GGA-PBEsol gives a S-for-N substitution in Hf₆NO [P3̄1c] (1/4 substitution) a density of states within about 0.4 eV of the Fermi level of 0.563 states/eV per atom.

GGA-PBEsol predicts that a neutral Nb-on-Ti antisite in TiNb4C4 [I4/m] (36-atom cell) has a density of states within about 0.4 eV of the Fermi level of 0.433 states/eV per atom.

GGA-PBEsol predicts that a neutral Si vacancy defect (10-fold site) in Mo₂RuNiSi₂ [R3m] (24-atom host supercell) has a density of states within about 0.4 eV of the Fermi level of 0.835 states/eV per atom, a net spin moment of the cell of 0.000 μB and a largest spin moment on one atom of 0.000 μB.

vdW-DF2 predicts that a neutral Ni vacancy defect (next to 3 In, 5 Ni and 3 Sn) in Ni₆In₂SnSb [P6̄m2] (30-atom host supercell) has a density of states within about 0.4 eV of the Fermi level of 0.768 states/eV per atom.